Calculated properties

Calculations on NbNi$_{2}$Te$_{2}$Se (P2$_{1}$/m, #11) with SCAN+rVV10 yield a density of states within about 0.4 eV of the Fermi level of 0.526 states/eV per atom.